Computed values

cubic titanium monocarbide, 9 GPa; DFT (r2SCAN); electron-phonon coupling constant λ 0.191; electrons' mean free path at 300 K 26.76 nm
C15 YIr2 [Fd-3m]; DFT (PBEsol); electron-phonon coupling constant λ 0.311; electrons' mean free path at 300 K 4.039 nm